Calculated properties

gas-phase abstraction Rh(EtCp)(cod) + H → Rh(cyclo[CH2CH2CHCHCH2CHCHCH])(EtCp) + H2, cod: 1,5-cyclooctadiene by ωB97M-V//ωB97X-D3(BJ) (remark: this method missed its lab check on transition metals' reaction enthalpies) => molar reaction enthalpy ΔrH at T = 298 K -61.9 kJ mol⁻¹, Gibbs free energy change for the reaction at 100 °C and 1 bar -73.0 kJ mol⁻¹, Gibbs free energy change for the reaction at 200 °C and 1 bar -76.2 kJ mol⁻¹, Gibbs free energy change for the reaction at 300 °C and 1 bar -79.6 kJ mol⁻¹, Gibbs free energy change for the reaction at 400 °C and 1 bar -83.1 kJ mol⁻¹
HfZrO4 in Pc, W on Hf's site, polar orthorhombic phase, Hf and Zr in alternate (001) planes, charge +1, spin 1/2, about C1 symmetry, nucleus: O with 1 W at 2.06 Å, 2 Zr at 2.17 to 2.32 Å and 1 Hf at 2.28 Å, 2.06 Å from the atom with the most spin by HSE => smallest-magnitude principal value of the ¹⁷O hyperfine tensor 4.81 MHz, ¹⁷O A-tensor eigenvalue of intermediate magnitude 6.24 MHz, largest-magnitude principal value of the ¹⁷O hyperfine tensor -9.20 MHz, core-polarization contribution to the ¹⁷O isotropic hyperfine coupling constant 2.20 MHz